| Compound | Symmetry | System | Method | Remark | Result | lab value |
|---|---|---|---|---|---|---|
| CrNaF6 | Fm-3m, No. 225 | - | BLYP | doubtful: the average over energy may be far from the value at the Fermi level itself, and can even change the other way | DOS within ~0.2 eV of EF 0.982 states/eV per atom | - |
| HfSi4C3Ge2 | Imm2, No. 44 | - | r2SCAN+rVV10 | - | E_form 0.1 eV per atom | - |
| Al4RhCo3 | Im-3m, No. 229 | - | MACE-MPA-0 (machine-learned potential) | - | K0 194 GPa | - |
| GdKSSe | R3m, No. 160 | at the lattice parameters of KLaSSe | LC-ωPBE | - | magnetic moment 1.8 μB per atom | - |
| WMnSrO6 | P312, No. 149 | - | evGW0+BSE | - | Eb (lowest direct exciton) 1.485 eV; photon energy of the first optically allowed exciton resonance 2.918 eV; refractive index at λ = 589 nm from the Bethe–Salpeter equation 2.291 | - |
| SbSO | I4/mmm, No. 139 | P = 6 GPa | MGGAC | - | DOS within ~0.2 eV of EF 0.070 states/eV per atom | - |
| laitakarite (Bi4Se3) | - | - | r2SCAN+rVV10 | - | E_form -0.3 eV per atom | - |
| Bi2In4Ba | C2/m, No. 12 | - | PET-OMAD-S (machine-learned potential) | doubtful: it relaxed to a cell whose proportions differ from the given one's by over 8%; without LO-TO splitting | top zone-centre optical mode 129 cm⁻¹ | - |
| C2H6Hg2O6S2 | C2/c, No. 15 | P = 3 GPa | rVV10 | doubtful | mh* (harmonic average over directions) 2.002 m0 | - |
| Mo3Ti | Immm, No. 71 | - | DFT (PBEsol) | - | E_form -0.1 eV per atom | - |
| Mo2TiSi3C6 | P3m1, No. 156 | - | OFR2 | - | DOS within ~0.4 eV of EF 0.323 states/eV per atom | - |
| GeS2 | P4_2/nmc, No. 137 | P = 4 GPa | rVV10 | - | mh* (harmonic average over directions) 1.251 m0 | - |
| ZrHfMg2N4 | P2/m, No. 10 | - | r2SCAN meta-GGA | - | K0 193 GPa | - |
| Sr2MnNbO6 | Fm-3m | - | r2SCAN+SOC | - | calculated energy gap 0.0 eV | - |
| Pb3O4 | Pbam, No. 55 | - | r2SCAN meta-GGA | - | E_form -1.2 eV per atom | Pb3O4 (tetragonal, P42/mbc): formation enthalpy = -1.088 eV/atom (298 K) |
| AgPd2Mn | P4/mmm, No. 123 | P = 16 GPa | HSEsol | - | magnetic moment 1.2 μB per atom | - |